Calculated properties

r2SCAN predicts that orthorhombic Zn2PdSrGe (space group Imm2) has an intraband plasma frequency of 4.83 eV, a Fermi velocity v_F (rms) of 6.69 ×10⁵ m/s, a resistivity–mean free path product (ρλ) of 15.7 ×10⁻¹⁶ Ω m², a lowest Drude plasma frequency of 4.36 eV, a largest principal value of ω_p of 5.18 eV and a best-axis ρλ of 14.1 ×10⁻¹⁶ Ω m².
r2SCAN shifted to the HSE06 gap gives Na4CrIr3S8 (space group R-3m) a calculated absorption onset energy minus bandgap of 0.08 eV, a direct absorption onset at α = 10 μm⁻¹ of 2.64 eV, an optical absorption coefficient for vertical transitions at a wavelength of 589 nm of 0.16 per μm and a η_max of an ideal 0.5 μm thick solar cell (direct transitions only) of 18.0 %.
r2SCAN gives V2MnIr2CuAl2 (space group P-4m2) a density of states at the Fermi level of 0.42 per eV per atom.
r2SCAN gives UPd2P2 (space group P-3m1) a site-projected magnetic moment of U of 2.06 μ_B and a site-projected magnetic moment of Pd of 0.06 μ_B.
r2SCAN predicts that rhombohedral Pt3NiB (space group R-3m) has a ΔH_f of -0.15 eV atom⁻¹.
r2SCAN predicts that Zr3Pd3Al2 (space group P63/mcm) has a density of states at the Fermi level of 0.69 per eV per atom.
r2SCAN predicts that monoclinic Fe2Sc2CP2 (space group C2/m) has a first-neighbor distance r(Fe–C) of 1.76 angstrom, a first-neighbor distance r(Fe–P) of 2.18 angstrom and a first-neighbor distance r(Sc–C) of 2.41 angstrom.
r2SCAN predicts that tetragonal AuPd3Sr2Ge4 (space group P-4m2) has an absorption cross section per unit volume of a small sphere in water from 400 to 700 nm of 35 μm²/μm³ and an absorption cross section per unit volume of a small sphere in water from 700 to 1350 nm of 4.4 μm²/μm³.
r2SCAN+U predicts that triclinic W2CuCaO8 (space group P-1) has a modulus of the copper nuclear quadrupole coupling e²Qq/h of 70.5 MHz, a frequency of the uppermost Cu NQR line of 35.4 MHz, an EFG tensor eigenvalue V_zz for W of 21.5 ×10²¹ V/m² and an asymmetry parameter η of the W EFG tensor of 0.70.
r2SCAN gives tetragonal CoTa4P (space group I422) a perceptual lightness L* of 77, an a* value of 2, a CIELAB b* of 1 and a chroma in the CIE L*a*b* colour space of 2.
r2SCAN predicts that tetragonal CuPtPdSc (space group I-4m2) has an absorptive part of the interband relative permittivity at 0.5 eV of 4.1, an absorptive part of the interband relative permittivity at 0.75 eV of 12, an absorptive part of the interband relative permittivity at 1 eV of 21, an absorptive part of the interband relative permittivity at 1.25 eV of 28, an absorptive part of the interband relative permittivity at 1.5 eV of 26 and an absorptive part of the interband relative permittivity at 2 eV of 26.
r2SCAN gives hexagonal Al6Hf2Sc (space group P6/mmm) a spectral position of the reflectivity minimum of 550 nm and a reflectance at the dip of 47 %.
r2SCAN shifted to the HSE06 gap predicts that LiScSiO4 (space group Pnma) has a refractive index along the a axis at 589 nm of 1.78, a b-axis refractive index at 589 nm of 1.76 and a c-axis refractive index at 589 nm of 1.74.
r2SCAN+rVV10 gives monoclinic C3H9HgI3S (space group P21/c) a first-neighbor distance r(C–H) of 1.09 angstrom, a first-neighbor distance r(C–S) of 1.79 angstrom and a first-neighbor distance r(Hg–I) of 2.73 angstrom.
r2SCAN predicts that Zr3Ni2Rh2As4 (space group Pm) has a ρλ along the worst axis of 45.8 ×10⁻¹⁶ Ω m².
r2SCAN shifted to the HSE06 gap gives Co2MnS4 (space group Fd-3m) an optical absorption coefficient for vertical transitions at a wavelength of 589 nm of 0.00 per μm and a η_max of an ideal 0.5 μm thick solar cell (direct transitions only) of 12.1 %.
r2SCAN+U predicts that monoclinic ordered Rb0.5Na3.5CoO3 (space group C2/m) has a stiffness coefficient c46 of 2.6 GPa.
r2SCAN predicts that hexagonal ZnTa4C2P (space group P-6m2) has an incompressibility of 207 GPa.
r2SCAN predicts that rhombohedral Ga2InRhSc4 (space group R-3m) has a first-neighbor distance r(Sc–Rh) of 2.72 angstrom, a first-neighbor distance r(Sc–Ga) of 2.82 angstrom and a first-neighbor distance r(Sc–In) of 2.99 angstrom.
r2SCAN gives Pt3Cd (space group Pm-3m) a perceptual lightness L* of 85, an a* value of -1, a CIELAB b* of 7 and a chroma in the CIE L*a*b* colour space of 7.
r2SCAN predicts that monoclinic Au2Mg2Y (space group P21/m) has a per-atom electron population of the occupied Y(4d) states of 2.4, an Y 4d-band center vs. E_F (occupied states) of -2.34 eV, a per-atom electron population of the occupied Au(5d) states of 9.7 and an Au 5d-band center vs. E_F (occupied states) of -5.05 eV.
r2SCAN predicts that Ru-99 Mossbauer data on orthorhombic RuCo (space group Pmma) has an isomeric shift of ruthenium referred to Ru metal of 0.02 mm/s, a Ru quadrupole interaction eQV_zz of -0.12 mm/s, an EFG tensor eigenvalue V_zz for Ru of -1.56 ×10²¹ V/m² and an asymmetry parameter η of the Ru EFG tensor of 0.40.
r2SCAN+U gives orthorhombic CrNiMg14O16 (space group Pmmm) a ΔE_hull of 56 meV atom⁻¹ and a density of 3.92 g/cc.
r2SCAN+U gives monoclinic GaFeSbO6 (space group C2/c) a dE_g/dP of -14.1 meV/GPa, a calculated hydrostatic deformation potential of the gap (dE_g/dlnV) of 2.50 eV, a logarithmic volume derivative of the magnetic moment of 0.08 and a B of 177 GPa.